With r2SCAN+U, we obtain for Cu3Mo2O8(OH)2 (P-1) (remark: the magnetic order is undecided) a magnetic moment of 0.00 μB/atom. With r2SCAN, we obtain for Ga2Cu3Li3 (No. 160) a magnetic moment of 0.00 μB/atom.